Calculated properties

Task: estimate the r²SCAN molecular dynamics result for the recoil ejection of CuO from the surface of initially adsorbate-free Cu(111) slab with O added at an areal density of 6.1 nm⁻² (kick along the outward normal to the group CuO as a whole with ligands that it shared with its neighbours, which has 9 Cu-Cu and 2 O-Cu bonds to the surface and whose Cu lies 1.13 Å below the highest atom, 0.66 nm² cell at 0 K) (remark: this method missed its lab check on differences between elements' cohesive energies; a weaker kick sends it skimming sideways, and might free it in the end; the threshold for a recoil of one of its atoms alone could be quite different).
Answer: threshold recoil energy 7.61 eV and threshold recoil energy / frozen-atom removal energy 1.27

Task: estimate the DD-PBE0 on HSE06 geometries result for Pt at an interstitial site in 4H-silicon carbide (P6<sub>3</sub>mc) (4H polytype, charge -1, spin 1/2, about C1 symmetry, nucleus: C with 4 Si at 1.81 to 1.89 Å, 1.81 Å from the atom with the most spin).
Answer: ¹³C Fermi contact term a 29.7 MHz, b(¹³C) (where A∥ = a + 2b) 4.09 MHz and integrated spin magnetization in the atom's Voronoi volume 0.044 electrons